Formula & Symmetry & System & Theory & Remark & Result \\
\hline
tetragonal Nb₄N₃ & I4/mmm, #139 & Sc on the Nb site, most favorable crystallographically distinct site & optB86b-vdW on r2SCAN geometries & not checked against measurements & defect formation energy of dissolved Sc, chemical potentials fixed by bulk Sc and bulk Nb -1.61 eV \\
MgZnO₂ (Pmc2₁) containing 6.6×10²⁰ cm⁻³ Sb dopants on Mg sites (Sb occupancy of 3.12% of the Mg sites) & - & ordered alloy, neutral dopants in a periodic supercell, undoped r2SCAN lattice parameters, without SOC & r²SCAN & not checked against measurements & change in energy on doping of the lowest level arising from the conduction band edge splitting -2.022 eV; spectral weight of the lowest CBM-derived level 9 %; doping-induced shift of the second-lowest level of the split conduction band edge 0.147 eV; spectral weight of the second-lowest CBM-derived level 88 % \\